First-principles data

crystal; symmetry; case; theory; result
Re2AlGe(110); #99; -; DFT-r2SCAN; surface formation energy 1.75 J/m²
FeNiSi4(101); #123; slab: large; DFT-r2SCAN; "H adsorption energy (r2SCAN) -0.59 eV; S adsorption energy (r2SCAN) -1.15 eV; E_ads(H) − E_ads(S) (r2SCAN) 0.57 eV"
Ba3PtO4; #2; -; DFT-r2SCAN; formation energy -2.33 eV/atom
LuNi3; #221; -; DFT-r2SCAN; formation energy -0.27 eV/atom